hydroxylated m-HfO2(-111) with terminal and bridging OH coverages of 2.3 and 2.3 nm⁻², surface Hf atom (bonded to 6 O, and to F of the adsorbate; 1.5 Å below the adsorbate-free surface's top heavy atom) beside reacted SiMe3F (split into C3H9Si (on O) and F (on Hf)), adsorbed at an areal density of 0.76/nm²
functional: PBEsol ΔSCF on r2SCAN+rVV10 geometries
remark: its lab check passed, but had no case like this; other products may be lower; less sure for a transition metal in a compound
EB(Hf 4f7/2) − EB(substrate Hf 4f7/2): 0.12 eV

MgO (magnesium monoxide), defect pair of a fluorine substitutional on oxygen and a nitrogen substitutional on oxygen, charge +1, spin 1/2, about C2 symmetry, nucleus: N with 6 Mg at 2.10 to 2.17 Å, part of the defect and with the most spin
functional: DD-PBE0 on HSE06 geometries
isotropic part of the nitrogen-14 hyperfine tensor: 11.7 MHz
¹⁴N dipolar HFCC A_dip (A∥ = A_iso + 2A_dip): 36.1 MHz
¹⁴N nuclear quadrupole coupling constant: 6.96 MHz
local spin population from Voronoi analysis: 0.802 electrons

4H-carborundum, defect pair of a magnesium substitutional on silicon and a carbon vacancy defect, minimum-energy configuration at every charge state
functional: r²SCAN
remark: not checked against measurements
relaxation volume for q = +1, EF at the VBM: 4.3 Å^3
relaxation volume ΔV_rel of the +1 charge state, Fermi energy at the conduction band edge: 4.6 Å^3
strain derivative of the defect formation energy, dE_f/dε, for biaxial tension in the (001) plane, q = +1, EF at the VBM: -102 meV/%
strain derivative of the defect formation energy for uniaxial stress along [100] (tensile strain positive), charge state +1, EF at the VBM, minimum over defect orientations: -62 meV/%
max. dE_f/dε over orientations (uniaxial stress ∥ [100], tensile ε > 0, q = +1, EF = E_VBM): 2 meV/%

Ge (germanium) in No. 227, interstitial Cl at the perfect screw dislocation, Burgers vector 1/2⟨110⟩, line along ⟨110⟩, core structure: glide set, reconstructed with a double period, one defect per 16.1 Å of line
functional: r²SCAN
remark: this method missed its lab check in Si; the clean core has a lower form, which was corrected for; the clean dislocation would itself be charged
defect–dislocation binding energy for q = +1, positive for attraction: 2.50 eV

gas-phase protolysis Rh(acac)(cod) + CH3CH(CH3)OH → Rh(CH3CH(CH3)O)(cod) + Hacac, Hacac: acetylacetone (enol), acac: acetylacetonate, cod: 1,5-cyclooctadiene
functional: ωB97X-D3(BJ)
298 K reaction entropy at 1 bar: 11.7 J/(mol K)
ZPE contribution to the enthalpy of reaction: -6.2 kJ mol⁻¹

Cl-terminated Si(100)-(2×1) (one Cl per dimer atom), one impact of a neutral 50 eV Ar atom, incident at 55° from the normal, on a line that passes 0.91 Å from Cl 1.9 Å above the top and 1.65 Å from Si 1.2 Å below the top, slab at 0 K
functional: r2SCAN molecular dynamics
remark: not checked against measurements; one trajectory, not a mean
kinetic energy of the scattered Ar: 3.04 eV
E_f/Ei of the scattered Ar: 6.1 %
kinetic energy of the Cl ejected from the front: 6.05 eV
exit angle of the Cl ejected from the front (from the normal): 49 degrees
exit angle of the scattered Ar from the surface normal: 44 deg
Ar scattering angle on reflection (0 = undeflected): 82 deg

HfO2 (polar orthorhombic, No. 29) doped with Ca and Ta on 6.25% and 12.5% of the cation sites respectively, zero external stress, single Hf26Ta4Ca2O64 SQS cell, concerted ferroelectric switching by O migration across the cation layers via Pbcm
functional: HSE06 on r2SCAN+rVV10 geometries
remark: not checked against measurements
polarisation switching barrier: 184.9 meV per formula unit

CH3 on the Si-terminated PtSi(011) surface (axes b < a < c) with a precoverage of 5.1 F per nm², 1.58 nm² of surface per periodic cell
functional: rev-vdW-DF2
remark: the surface itself rearranges; the layer rearranges into a higher form than its reference, and a lower one may exist
q_Bader(ads): -0.58 e
adsorption-induced work function change: -0.29 eV
highest unscaled harmonic adsorbate frequency ω_max: 3027 cm⁻¹

B/Mo(100) penetration TS, B areal density 1.3 nm⁻², path endpoints: lowest-energy sites on the surface and up to 2.15 Å below it
functional: rev-vdW-DF2
remark: the saddle leads to a state with a displaced host atom
vibrational wavenumber of B in the frozen host (lower of two modes normal to the path): 319 cm⁻¹
wavenumber ν̃ of the higher of two localised B modes across the path in a static lattice: 575 cm⁻¹

a shorted capacitor of wurtzite Al0.67Sc0.33N (0001) between Nb(111) electrodes, 8 cation planes thick, ordered alloy with zigzag chains of the rarer cation, bcc Nb strained to fit the film, abrupt single-domain model, planes counted from the interface that the polarization points away from
functional: r2SCAN+rVV10
remark: not checked against measurements; the electrode is strained by up to 5.3%
out-of-plane polar offset Δz(cation–anion) at cation plane 1: 0.54 angstrom
out-of-plane polar offset Δz(cation–anion) at cation plane 2: 0.50 angstrom
out-of-plane polar offset Δz(cation–anion) at cation plane 3: 0.50 angstrom
out-of-plane polar offset Δz(cation–anion) at cation plane 4: 0.50 angstrom
out-of-plane polar offset Δz(cation–anion) at cation plane 5: 0.50 angstrom
out-of-plane polar offset Δz(cation–anion) at cation plane 6: 0.51 angstrom

the reaction Ru(dmbd)(CO)3* → Ru(CH3C(CH2)C(CH2)CH2)(CO)3* + H* on Ru(10-15) precovered with 5.9 NH per nm², 1.69 nm² cell, dmbd: 2,3-dimethylbutadiene
functional: rev-vdW-DF2
remark: this method missed its lab check on clean surfaces' barriers; the barrier may be far too high, as the path may not begin at the reactant's lowest pose; the layer rearranges into a higher form than its reference, and a lower one may exist; the search may have missed a lower arrangement of the layer; further bonds break past the saddle
ETS relative to the gas-phase reactant: -2.67 eV

intermediate of the gas-phase oxidative addition Ru(CH3)Cp(CO) + CH4 → RuH(CH3)2Cp(CO), singlet state, old and new bonds both present
functional: ωB97X-D3(BJ)
entropy relative to the separated reactants at 298 K and 1 bar: -130.8 J/(mol K)
Hirshfeld charge of the first reactant fragment: -0.05 e

Er-doped m-ZrO2 (P21/c), 6.25 cat% Er, with 1.56% compensating O vacancies, coherent with the (001) plane of the polar phase at +2% biaxial strain, in its own most stable orientation, one SQS supercell (Zr30Er2O63)
functional: HSE06 on r2SCAN+rVV10 geometries
remark: not checked against measurements
film energy relative to the polar orthorhombic phase (Pca2_1) film: -92.0 meV per formula unit

H3PO4 attack on the Si-O bond of SiF2-O in the SiF2O(SiH2O)3 ring, a cluster model of SiO2, in water, with 3 extra explicit water molecules and 1 M etchant, via an associative route other than the lowest route identified
functional: PBE0-D3(BJ)/SMD//B3LYP-D4
remark: this method missed its lab check
activation free energy at 25 °C (largest rise from the reactants or any earlier minimum): 53.6 kJ mol⁻¹

InP (indium monophosphide), gallium substitutional on phosphorus, charge -1, spin 1/2, about C1 symmetry, nucleus: In with 1 Ga at 2.55 Å and 3 P at 2.57 to 2.62 Å, 2.55 Å from the atom with the most spin
functional: DD-PBE0 on HSE06 geometries
remark: the isotropic part lacks core polarization
indium-115 isotropic HFC constant: 206 MHz
¹¹⁵In dipolar hyperfine coupling T (A∥ = A_iso + 2T): 23.1 MHz

layered hexagonal (held flat) Al0.67Sc0.33N with Zn on 8.33% of the cation sites and O on 8.33% of the anion sites, stress-free, one quasi-random Al28Sc16Zn4N44O4 cell
functional: r²SCAN
remark: not checked against measurements
energy relative to the wurtzite-type (B4) structure: 95.6 meV per formula unit